Simulation summary

When Y2SSe2 [Immm, orthorhombic] ((100)-plane biaxial strain: +1.5%) is calculated with PET-OMAD-S (machine-learned potential), the energy relative to the unstrained structure is 4.655 meV atom⁻¹ and the average in-plane stress (tensile positive) is 1.707 GPa.
When Sc2GaAl2N5 [I-4m2, tetragonal] (in the unit cell of In2GaAl2N5) is calculated with r2SCAN, the lowest q = 0 optical phonon frequency ν_opt (minus sign if imaginary) is 103.8 cm-1, the average high-frequency dielectric constant is 5.501, the long-wavelength index of refraction (isotropic average) is 2.345 and the extraordinary minus ordinary refractive index is 0.031.